DD-PBE0 on HSE06 geometries predicts that Hf in an interstitial position (Hfᵢ) in silicon (Si) (charge +2, spin 1, about C3v symmetry, nucleus: Si with 4 Si at 2.33 to 2.36 Å, 4.85 Å from the atom with the most spin, mean of 3 alike) (remark: the ground state is unsure; the isotropic part lacks core polarization) has an isotropic ²⁹Si hyperfine coupling a of -9.79 MHz and an axial ²⁹Si hyperfine coupling b (A∥ = a + 2b) of -0.61 MHz. r²SCAN on HSE06 geometries gives a Ga–N defect pair (GaSi–NO) in α-quartz silica (charge +1, spin 1/2, about C1 symmetry, nucleus: Si with 4 O at 1.58 to 1.73 Å, 2.83 Å from the atom with the most spin) (remark: the isotropic part lacks core polarization) an isotropic ²⁹Si hyperfine coupling a of 8.54 MHz and an axial ²⁹Si hyperfine coupling b (A∥ = a + 2b) of -0.48 MHz.